Computed values

At the r²SCAN+rVV10 level, 6H SiC(0001)B on top of rhombohedral MoS2(0001) shows a work of separation per unit area of 0.67 J/m^2, a minimum interfacial distance of 2.28 Å and an interface dipole Δ of 0.26 eV. According to r²SCAN+rVV10 with HSE06 band edges, ZnSnSb2(110) on top of YBO3(100) has a VBO (ZnSnSb2 relative to YBO3) of 4.08 eV and a CBO (ZnSnSb2 relative to YBO3) of -2.68 eV. At the r²SCAN+rVV10 level, hexagonal La(0001) on top of HfW2(111) shows a work of separation per unit area of 3.74 J/m^2, a minimum interfacial distance of 2.88 Å and a junction contact potential of -1.78 eV. At the a dielectric-dependent hybrid + SOC level, the interface of KNb0.5Ta0.5O3 with CaHfO3, strained to LaGa0.25Sc0.75O3 (001) shows a VBO (KNb0.5Ta0.5O3 relative to CaHfO3) of 0.403 eV, a calculated band gap E_g of KNb0.5Ta0.5O3 of 3.253 eV and a calculated band gap E_g of CaHfO3 of 6.667 eV.